Computed values

* tetragonal MgRhIn4 [I4/mcm, no. 140]: r²SCAN+rVV10 computed band gap 0.00 eV
* ZrNbO4F [Cc]: the study of doping limits (r²SCAN, against HSE06's band edges) p-type doping limit above the valence-band top 2.60 eV
* orthorhombic Y2ZrN [Immm, no. 71], (1 0 5)-oriented surface: r²SCAN+rVV10 work function 2.82 eV
* rutile (TiO2), S in an interstitial position: r²SCAN, against HSE06's band edges defect's donor level, below the conduction-band bottom 0.77 eV